First-principles data

reaction Ru(C2H5)Cp(CO)2* → Ru(CH3CH)Cp(CO)2* + H* on Ru(0001) precovered with 1.9 (Cp) per nm², periodic surface cell of 1.59 square nanometres; rev-vdW-DF2 (remark: this method missed its lab check on clean surfaces' barriers); activation energy from the adsorbed reactant: 0.54 eV; energy of the activated complex relative to the reactant in the gas phase: -2.27 eV; ΔE$_{TS}$ relative to the clean surface (gas-phase reference for both): 0.26 eV
the reaction MoF4* → MoF3* + F* on Mo/Si-terminated tetragonal MoSi2(110); r2SCAN+rVV10//rev-vdW-DF2 (remark: the same calculation in rev-vdW-DF2 missed its lab check); activation energy from the adsorbed reactant: 0.72 eV
breakdown of CCHCHC already adsorbed on molybdenum (321) into CHCHC* and adsorbed C; optB88-vdW//rev-vdW-DF2 (remark: the same calculation in rev-vdW-DF2 missed its lab check); activation energy from the adsorbed reactant: 0.83 eV
elementary step CH$_{3}$O* + * → CH$_{3}$* + O* on Al$_{3}$Ta(110) with Al termination; rev-vdW-DF2 (remark: this method missed its lab check; a structure isn't fully relaxed); activation energy from the adsorbed reactant: 1.54 eV